When the (11-20) surface of In2GaAsSb2 (space group P3m1) (4.4 Å film) is calculated with DFT (PBEsol), the electron affinity χ is 3.77 eV.
We ran LAK on a sheet of PbSe (remark: doubtful) and found that its electron affinity χ is 4.67 eV.
We ran DFT (r2SCAN) on InTaS2Se2(001) surface (space group #14) (film thickness 6.3 Å) and found that its electron affinity χ is 4.88 eV.
When a two-dimensional (2D) nanosheet of boron nitride (space group #187) (N = 2 layers) is calculated with optB88-vdW (remark: doubtful), the electron affinity χ is 1.51 eV. Experimentally, BN (cubic, F-43m) has an electron affinity of -0.3 eV.